DFT results

According to r²SCAN, cubic Li₂RhAs (F4̄3m) has a solar absorptance of a flat surface of 33 %, a plasmonic quality factor −ε_1/ε_2 at 633 nm of 0.30, a R(633 nm) of 46 %, a daylight transmittance at a film thickness of 10 nm of 41 %, a polarised reflectance contrast ΔR at 633 nm of 0 points and an imaginary part of the interband dielectric function averaged over 800–2500 nm of 13.6.
At the r²SCAN level, hexagonal Li₂IrPt (P6̄m2) shows an atomic volume of 13.4 Å^3/atom.
According to r²SCAN, orthorhombic LiPdGaGe (Pbam) has a formation enthalpy of -0.42 eV atom⁻¹.
According to r2SCAN, Reuss's bound at 300 K, rhombohedral Th₂CN (R3̄m) has a r2SCAN Reuss-averaged bulk modulus at 300 K of 165.7 GPa.
According to r²SCAN, CsCl-type LiPd (Pm-3m) has a density of 7.26 g cm⁻³, an E_coh of 3.23 eV atom⁻¹ and a density of states at the Fermi level of 0.28 per eV per atom.
At the r2SCAN+rVV10 level, Pt2InSe3 (P-3m1) shows a magnetic moment per atom of 0.00 μB/atom.
According to r²SCAN, trigonal BaCa₂Sb₂ (P3̄m1) has an atomic volume of 39.1 Å^3/atom.
At the r2SCAN+rVV10, for the best-conducting or the mean polarisation level, tetragonal TlPo₂ (I4/mmm) shows a lowest plasmon energy ħω_p (highest-conductivity or averaged polarization) of 2.76 eV.